At the CHGNet 0.3.0 (machine-learned potential) level, monoclinic Na2Zn2O3 [P21/c, monoclinic] (-1.2% isotropic strain within the (100) plane) shows an energy relative to the unstrained cell of 1.087 meV/atom and a mean in-plane stress, positive in tension of -1.103 GPa.
At the PET-OMat-S (machine-learned potential) level, CuPt-ordered In0.5Ga0.5Sb (+0.75% isotropic strain within the (0001) plane) shows an energy relative to the unstrained cell of 0.989 meV/atom and a mean in-plane stress, positive in tension of 0.625 GPa.
At the MACE-MPA-0 (machine-learned potential) level, cubic Hf4Ni7Ge6 [Im-3m, cubic] (uniaxially strained by -0.8% along [001]) shows an energy relative to the unstrained cell of 0.622 meV/atom and a uniaxial stress, positive in tension of -1.722 GPa.
At the SevenNet-0+D3(BJ) (machine-learned potential) level, anti-La2O3-type Mg3Sb2 (-3% biaxial strain parallel to (10-10), zero out-of-plane strain) shows an energy relative to the unstrained cell of 14.91 meV/atom and a mean in-plane stress, positive in tension of -3.394 GPa.
According to MEAM (force field), delta-TiN (+2% biaxial strain parallel to (110), zero out-of-plane strain) has an energy relative to the unstrained cell of 17.36 meV/atom and a mean in-plane stress, positive in tension of 13.87 GPa.
According to GFN1-xTB (tight binding), tetragonal ordered InP0.5As0.5 [P-4m2, tetragonal] (+2% biaxial strain parallel to (100), zero out-of-plane strain) has an energy relative to the unstrained cell of 8.786 meV/atom and a mean in-plane stress, positive in tension of 2.470 GPa.
At the GGA-PBE level, beta-NaS (+1% isotropic strain within the (0001) plane) shows an energy relative to the unstrained cell of 1.010 meV/atom and a mean in-plane stress, positive in tension of 0.702 GPa.
At the EAM (force field) level, Ti3TaAl8 [Imm2] (+2% biaxial strain in the (010) plane) shows an energy relative to the unstrained cell of 1.839 meV/atom and a mean in-plane stress, positive in tension of 0.779 GPa.